Computed values

| crystal | space group | system | functional | remark | result |
|---|---|---|---|---|---|
| monoclinic PtCu5 | C2/m, No. 12 | - | r²SCAN | - | average bond length from Cu to its 12 closest atoms 2.585 Å |
| trigonal La2Pd6Sn | P-3, No. 147 | neutral Pd self-interstitial, 27-atom cell, from the pure elements | TM | doubtful: it includes the strain energy of another functional's geometry | E_f 0.93 eV |